Computed values

At the r²SCAN level, the (11-22) surface of Ti6O2N (space group P-31m) shows a surface energy per unit area of 2.2 J/m^2. According to r²SCAN, a (30$\bar{3}$1)-oriented surface of ThHg$_{3}$ (space group P6$_{3}$/mmc, no. 194) has a surface energy per unit area of 0.8 J/m^2. According to r²SCAN, a (21$\bar{3}$0)-oriented surface of Lu$_{2}$Mn$_{12}$P$_{7}$ (space group P$\bar{6}$, no. 174) has a surface energy per unit area of 1.6 J/m^2. At the r²SCAN level, a (001)-oriented surface of AgCuAl$_{2}$Se$_{4}$ (space group I$\bar{4}$2m, no. 121) (remark: may be polar) shows a surface energy per unit area of 1.1 J/m^2.